First-principles data

At the LAK + Boltzmann transport with a constant mean free path level, RhSi (rhodium monosilicide) [Pnma] (r2SCAN structure, axes b < a < c) (remark: the same calculation in r2SCAN missed its lab check; the mean Hall coefficient's sign depends on the scattering that is assumed; so anisotropic that a polycrystal's value can lie far from the mean) shows an ordinary weak-field Hall coefficient at 295 K (negative if electron-like) (field along a) of 1.43 ×10⁻¹⁰ m³/C, an ordinary weak-field Hall coefficient at 295 K (negative if electron-like) (field along b) of 1.72 ×10⁻¹⁰ m³/C, an ordinary weak-field Hall coefficient at 295 K (negative if electron-like) (field along c) of -4.90 ×10⁻¹⁰ m³/C and an ordinary weak-field Hall coefficient at 295 K (negative if electron-like) (averaged over directions) of -0.584 ×10⁻¹⁰ m³/C.

According to LAK + Boltzmann transport with a constant mean free path, W2N (ditungsten nitride) [I41/amd] (r2SCAN structure) (remark: the same calculation in r2SCAN missed its lab check; the lattice has imaginary phonons at 295 K in one or more functionals) has an ordinary weak-field Hall coefficient at 295 K (negative if electron-like) (field along a) of -2.21 ×10⁻¹⁰ m³/C, an ordinary weak-field Hall coefficient at 295 K (negative if electron-like) (field along c) of -1.29 ×10⁻¹⁰ m³/C and an ordinary weak-field Hall coefficient at 295 K (negative if electron-like) (averaged over directions) of -1.90 ×10⁻¹⁰ m³/C.

At the PBEsol + Boltzmann transport with electron-phonon scattering level, rock-salt scandium monoselenide (remark: the same calculation in r2SCAN missed its lab check on Hall coefficients for a constant mean free path; the lattice has imaginary phonons at 295 K in one or more functionals) shows an ordinary weak-field Hall coefficient at 295 K (negative if electron-like) of -1.78 ×10⁻¹⁰ m³/C and a phonon-limited Hall mobility at 295 K of 4.1 cm²/(V s).

At the LAK + Boltzmann transport with a constant relaxation time level, ZrSiTe (zirconium silicon telluride) [P4/nmm] (r2SCAN structure) (remark: the same calculation in r2SCAN missed its lab check on Hall coefficients for a constant mean free path; without dispersion, so weakly bound layers or chains may lie too far apart; so anisotropic that a polycrystal's value can lie far from the mean) shows an ordinary weak-field Hall coefficient at 295 K (negative if electron-like) (field along a) of -5.53 ×10⁻¹⁰ m³/C, an ordinary weak-field Hall coefficient at 295 K (negative if electron-like) (field along c) of 0.936 ×10⁻¹⁰ m³/C and an ordinary weak-field Hall coefficient at 295 K (negative if electron-like) (averaged over directions) of -3.38 ×10⁻¹⁰ m³/C.

At the HSE06 + Boltzmann transport with a constant relaxation time level, B2 GaRh [Pm-3m] (r2SCAN structure) (remark: the same calculation in r2SCAN missed its lab check on Hall coefficients for a constant mean free path; the mean Hall coefficient's sign depends on the scattering that is assumed) shows an ordinary weak-field Hall coefficient at 295 K (negative if electron-like) of 0.748 ×10⁻¹⁰ m³/C.

According to r²SCAN + Boltzmann transport with a constant mean free path, La2Ni3 [Cmce] (r2SCAN structure, axes a < c < b) (remark: this method missed its lab check; the mean Hall coefficient's sign depends on the scattering that is assumed; the bands' parts of the mean Hall coefficient nearly cancel, so unequal scattering could change even its sign) has an ordinary weak-field Hall coefficient at 295 K (negative if electron-like) (field along a) of -0.643 ×10⁻¹⁰ m³/C, an ordinary weak-field Hall coefficient at 295 K (negative if electron-like) (field along b) of 1.62 ×10⁻¹⁰ m³/C, an ordinary weak-field Hall coefficient at 295 K (negative if electron-like) (field along c) of -3.24 ×10⁻¹⁰ m³/C and an ordinary weak-field Hall coefficient at 295 K (negative if electron-like) (averaged over directions) of -0.755 ×10⁻¹⁰ m³/C.

At the r²SCAN + Boltzmann transport with a constant relaxation time level, CsGa7 [R-3m] (r2SCAN structure) (remark: this method missed its lab check on Hall coefficients for a constant mean free path; a component's sign depends on the scattering that is assumed; so anisotropic that a polycrystal's value can lie far from the mean) shows an ordinary weak-field Hall coefficient at 295 K (negative if electron-like) (field along a) of -43.4 ×10⁻¹⁰ m³/C, an ordinary weak-field Hall coefficient at 295 K (negative if electron-like) (field along c) of 22.2 ×10⁻¹⁰ m³/C and an ordinary weak-field Hall coefficient at 295 K (negative if electron-like) (averaged over directions) of -21.5 ×10⁻¹⁰ m³/C.

According to HSE06 + Boltzmann transport with a constant mean free path, CLa3Tl [Pm-3m] (r2SCAN structure) (remark: the same calculation in r2SCAN missed its lab check) has an ordinary weak-field Hall coefficient at 295 K (negative if electron-like) of 7.18 ×10⁻¹⁰ m³/C.

According to PBEsol + Boltzmann transport with a constant mean free path, AuIn2Na [Cmcm] (r2SCAN structure, axes a < c < b) (remark: the same calculation in r2SCAN missed its lab check; the mean Hall coefficient's sign depends on the scattering that is assumed) has an ordinary weak-field Hall coefficient at 295 K (negative if electron-like) (field along a) of -1.54 ×10⁻¹⁰ m³/C, an ordinary weak-field Hall coefficient at 295 K (negative if electron-like) (field along b) of 1.95 ×10⁻¹⁰ m³/C, an ordinary weak-field Hall coefficient at 295 K (negative if electron-like) (field along c) of 1.57 ×10⁻¹⁰ m³/C and an ordinary weak-field Hall coefficient at 295 K (negative if electron-like) (averaged over directions) of 0.661 ×10⁻¹⁰ m³/C.

According to PBEsol + Boltzmann transport with a constant relaxation time, LuRh [Pm-3m] (r2SCAN structure) (remark: the same calculation in r2SCAN missed its lab check on Hall coefficients for a constant mean free path; the mean Hall coefficient's sign depends on the scattering that is assumed) has an ordinary weak-field Hall coefficient at 295 K (negative if electron-like) of 1.51 ×10⁻¹⁰ m³/C.

According to HSE06 + Boltzmann transport with a constant mean free path, B2 CdLu (r2SCAN structure) (remark: the same calculation in r2SCAN missed its lab check; the mean Hall coefficient's sign depends on the scattering that is assumed) has an ordinary weak-field Hall coefficient at 295 K (negative if electron-like) of 1.24 ×10⁻¹⁰ m³/C.

At the PBEsol + Boltzmann transport with a constant mean free path level, PPd5Tl [P4/mmm] (r2SCAN structure) (remark: the same calculation in r2SCAN missed its lab check; the mean Hall coefficient's sign depends on the scattering that is assumed) shows an ordinary weak-field Hall coefficient at 295 K (negative if electron-like) (field along a) of -3.42 ×10⁻¹⁰ m³/C, an ordinary weak-field Hall coefficient at 295 K (negative if electron-like) (field along c) of 6.35 ×10⁻¹⁰ m³/C and an ordinary weak-field Hall coefficient at 295 K (negative if electron-like) (averaged over directions) of -0.162 ×10⁻¹⁰ m³/C.

At the r²SCAN + SOC + Boltzmann transport with a constant mean free path level, GeHfNi [Pnma] (r2SCAN structure, axes b < a < c) (remark: the same calculation in r2SCAN missed its lab check; so anisotropic that a polycrystal's value can lie far from the mean) shows an ordinary weak-field Hall coefficient at 295 K (negative if electron-like) (field along a) of -155 ×10⁻¹⁰ m³/C, an ordinary weak-field Hall coefficient at 295 K (negative if electron-like) (field along b) of 3.80 ×10⁻¹⁰ m³/C, an ordinary weak-field Hall coefficient at 295 K (negative if electron-like) (field along c) of 98.2 ×10⁻¹⁰ m³/C and an ordinary weak-field Hall coefficient at 295 K (negative if electron-like) (averaged over directions) of -17.8 ×10⁻¹⁰ m³/C.

At the LAK + Boltzmann transport with a constant relaxation time level, Au4In2K [I4/mcm] (r2SCAN structure) (remark: the same calculation in r2SCAN missed its lab check on Hall coefficients for a constant mean free path; so anisotropic that a polycrystal's value can lie far from the mean) shows an ordinary weak-field Hall coefficient at 295 K (negative if electron-like) (field along a) of -1.08 ×10⁻¹⁰ m³/C, an ordinary weak-field Hall coefficient at 295 K (negative if electron-like) (field along c) of 10.6 ×10⁻¹⁰ m³/C and an ordinary weak-field Hall coefficient at 295 K (negative if electron-like) (averaged over directions) of 2.80 ×10⁻¹⁰ m³/C.

At the PBEsol + Boltzmann transport with a constant mean free path level, PbPd3 [Pm-3m] (r2SCAN structure) (remark: the same calculation in r2SCAN missed its lab check) shows an ordinary weak-field Hall coefficient at 295 K (negative if electron-like) of 60.1 ×10⁻¹⁰ m³/C.

At the r²SCAN + SOC + Boltzmann transport with a constant relaxation time level, AuLi2Sb [F-43m] (r2SCAN structure) (remark: the same calculation in r2SCAN missed its lab check on Hall coefficients for a constant mean free path; the lattice has imaginary phonons at 295 K in one or more functionals) shows an ordinary weak-field Hall coefficient at 295 K (negative if electron-like) of -73.4 ×10⁻¹⁰ m³/C.

According to PBEsol + Boltzmann transport with a constant relaxation time, Al3LuNi2 [P6/mmm] (r2SCAN structure) (remark: the same calculation in r2SCAN missed its lab check on Hall coefficients for a constant mean free path; the mean Hall coefficient's sign depends on the scattering that is assumed) has an ordinary weak-field Hall coefficient at 295 K (negative if electron-like) (field along a) of 3.15 ×10⁻¹⁰ m³/C, an ordinary weak-field Hall coefficient at 295 K (negative if electron-like) (field along c) of -1.55 ×10⁻¹⁰ m³/C and an ordinary weak-field Hall coefficient at 295 K (negative if electron-like) (averaged over directions) of 1.59 ×10⁻¹⁰ m³/C.

According to HSE06 + Boltzmann transport with a constant mean free path, Ca2LiSi3 [Pnnm] (r2SCAN structure, axes c < a < b) (remark: the same calculation in r2SCAN missed its lab check; so anisotropic that a polycrystal's value can lie far from the mean; numerically unsure, as it hardly conducts in one direction) has an ordinary weak-field Hall coefficient at 295 K (negative if electron-like) (field along a) of 1.07 ×10⁻¹⁰ m³/C, an ordinary weak-field Hall coefficient at 295 K (negative if electron-like) (field along b) of 13.3 ×10⁻¹⁰ m³/C, an ordinary weak-field Hall coefficient at 295 K (negative if electron-like) (field along c) of 16.8 ×10⁻¹⁰ m³/C and an ordinary weak-field Hall coefficient at 295 K (negative if electron-like) (averaged over directions) of 10.4 ×10⁻¹⁰ m³/C.

At the r²SCAN + Boltzmann transport with electron-phonon scattering level, Heusler AlAu2Sc (remark: this method missed its lab check on Hall coefficients for a constant mean free path; the phonons aren't converged) shows an ordinary weak-field Hall coefficient at 295 K (negative if electron-like) of 0.677 ×10⁻¹⁰ m³/C and a phonon-limited Hall mobility at 295 K of 1.6 cm²/(V s).

According to HSE06 + Boltzmann transport with a constant mean free path, LuPtSi [Pnma] (r2SCAN structure, axes b < a < c) (remark: the same calculation in r2SCAN missed its lab check; so anisotropic that a polycrystal's value can lie far from the mean) has an ordinary weak-field Hall coefficient at 295 K (negative if electron-like) (field along a) of 3.92 ×10⁻¹⁰ m³/C, an ordinary weak-field Hall coefficient at 295 K (negative if electron-like) (field along b) of 1.59 ×10⁻¹⁰ m³/C, an ordinary weak-field Hall coefficient at 295 K (negative if electron-like) (field along c) of 3.28 ×10⁻¹⁰ m³/C and an ordinary weak-field Hall coefficient at 295 K (negative if electron-like) (averaged over directions) of 2.93 ×10⁻¹⁰ m³/C.

According to r²SCAN + SOC + Boltzmann transport with a constant relaxation time, CsCl-type ReTi (r2SCAN structure) (remark: the same calculation in r2SCAN missed its lab check on Hall coefficients for a constant mean free path) has an ordinary weak-field Hall coefficient at 295 K (negative if electron-like) of 1.28 ×10⁻¹⁰ m³/C.

At the PBEsol + Boltzmann transport with a constant relaxation time level, BPd2 [Pnnm] (r2SCAN structure, axes c < a < b) (remark: the same calculation in r2SCAN missed its lab check on Hall coefficients for a constant mean free path; so anisotropic that a polycrystal's value can lie far from the mean) shows an ordinary weak-field Hall coefficient at 295 K (negative if electron-like) (field along a) of 1.76 ×10⁻¹⁰ m³/C, an ordinary weak-field Hall coefficient at 295 K (negative if electron-like) (field along b) of -0.200 ×10⁻¹⁰ m³/C, an ordinary weak-field Hall coefficient at 295 K (negative if electron-like) (field along c) of 1.17 ×10⁻¹⁰ m³/C and an ordinary weak-field Hall coefficient at 295 K (negative if electron-like) (averaged over directions) of 0.911 ×10⁻¹⁰ m³/C.

According to HSE06 + Boltzmann transport with a constant relaxation time, NiSc3Si3 [C2/m] (r2SCAN structure, axes b < a < c) (remark: the same calculation in r2SCAN missed its lab check on Hall coefficients for a constant mean free path) has an ordinary weak-field Hall coefficient at 295 K (negative if electron-like) (averaged over directions) of 4.17 ×10⁻¹⁰ m³/C.

According to HSE06 + Boltzmann transport with a constant mean free path, Mo3Al2C [P4132] (r2SCAN structure) (remark: the same calculation in r2SCAN missed its lab check) has an ordinary weak-field Hall coefficient at 295 K (negative if electron-like) of 10.1 ×10⁻¹⁰ m³/C.

At the r²SCAN + Boltzmann transport with a constant mean free path level, Be2Ta3 [P4/mbm] (r2SCAN structure) (remark: this method missed its lab check) shows an ordinary weak-field Hall coefficient at 295 K (negative if electron-like) (field along a) of 0.849 ×10⁻¹⁰ m³/C, an ordinary weak-field Hall coefficient at 295 K (negative if electron-like) (field along c) of 2.78 ×10⁻¹⁰ m³/C and an ordinary weak-field Hall coefficient at 295 K (negative if electron-like) (averaged over directions) of 1.49 ×10⁻¹⁰ m³/C.

At the HSE06 + Boltzmann transport with a constant relaxation time level, AuGeLu [P63mc] (r2SCAN structure) (remark: the same calculation in r2SCAN missed its lab check on Hall coefficients for a constant mean free path; the mean Hall coefficient's sign depends on the scattering that is assumed) shows an ordinary weak-field Hall coefficient at 295 K (negative if electron-like) (field along a) of 158 ×10⁻¹⁰ m³/C, an ordinary weak-field Hall coefficient at 295 K (negative if electron-like) (field along c) of 182 ×10⁻¹⁰ m³/C and an ordinary weak-field Hall coefficient at 295 K (negative if electron-like) (averaged over directions) of 166 ×10⁻¹⁰ m³/C.

According to PBEsol + Boltzmann transport with a constant relaxation time, Mg2Cu [Fddd] (r2SCAN structure, axes a < b < c) (remark: the same calculation in r2SCAN missed its lab check on Hall coefficients for a constant mean free path) has an ordinary weak-field Hall coefficient at 295 K (negative if electron-like) (field along a) of 0.114 ×10⁻¹⁰ m³/C, an ordinary weak-field Hall coefficient at 295 K (negative if electron-like) (field along b) of -0.553 ×10⁻¹⁰ m³/C, an ordinary weak-field Hall coefficient at 295 K (negative if electron-like) (field along c) of -2.13 ×10⁻¹⁰ m³/C and an ordinary weak-field Hall coefficient at 295 K (negative if electron-like) (averaged over directions) of -0.858 ×10⁻¹⁰ m³/C.

According to HSE06 + Boltzmann transport with a constant mean free path, Pt9Sc5Si7 [P-6] (r2SCAN structure) (remark: the same calculation in r2SCAN missed its lab check; so anisotropic that a polycrystal's value can lie far from the mean) has an ordinary weak-field Hall coefficient at 295 K (negative if electron-like) (field along a) of 32.5 ×10⁻¹⁰ m³/C, an ordinary weak-field Hall coefficient at 295 K (negative if electron-like) (field along c) of -22.8 ×10⁻¹⁰ m³/C and an ordinary weak-field Hall coefficient at 295 K (negative if electron-like) (averaged over directions) of 14.1 ×10⁻¹⁰ m³/C.

At the r²SCAN + Boltzmann transport with a constant relaxation time level, PtPb4 [P4/nbm] (r2SCAN structure) (remark: this method missed its lab check on Hall coefficients for a constant mean free path; the mean Hall coefficient's sign depends on the scattering that is assumed) shows an ordinary weak-field Hall coefficient at 295 K (negative if electron-like) (field along a) of 1.65 ×10⁻¹⁰ m³/C, an ordinary weak-field Hall coefficient at 295 K (negative if electron-like) (field along c) of -2.83 ×10⁻¹⁰ m³/C and an ordinary weak-field Hall coefficient at 295 K (negative if electron-like) (averaged over directions) of 0.157 ×10⁻¹⁰ m³/C.

According to LAK + Boltzmann transport with a constant relaxation time, Mg4Rh7As6 [Im-3m] (r2SCAN structure) (remark: the same calculation in r2SCAN missed its lab check on Hall coefficients for a constant mean free path) has an ordinary weak-field Hall coefficient at 295 K (negative if electron-like) of 6.78 ×10⁻¹⁰ m³/C.

According to HSE06 + Boltzmann transport with a constant mean free path, Zr2InN [P63/mmc] (r2SCAN structure) (remark: the same calculation in r2SCAN missed its lab check) has an ordinary weak-field Hall coefficient at 295 K (negative if electron-like) (field along a) of -2.95 ×10⁻¹⁰ m³/C, an ordinary weak-field Hall coefficient at 295 K (negative if electron-like) (field along c) of -5.47 ×10⁻¹⁰ m³/C and an ordinary weak-field Hall coefficient at 295 K (negative if electron-like) (averaged over directions) of -3.79 ×10⁻¹⁰ m³/C.

According to r²SCAN + SOC + Boltzmann transport with a constant mean free path, Ba3Al5 [P63/mmc] (r2SCAN structure) (remark: the same calculation in r2SCAN missed its lab check; the mean Hall coefficient's sign depends on the scattering that is assumed) has an ordinary weak-field Hall coefficient at 295 K (negative if electron-like) (field along a) of 5.30 ×10⁻¹⁰ m³/C, an ordinary weak-field Hall coefficient at 295 K (negative if electron-like) (field along c) of -1.45 ×10⁻¹⁰ m³/C and an ordinary weak-field Hall coefficient at 295 K (negative if electron-like) (averaged over directions) of 3.05 ×10⁻¹⁰ m³/C.